Simulation summary

LAK gives CuSbF2Br2 (#99) a DOS within ~0.2 eV of EF of 0.109 states/eV per atom.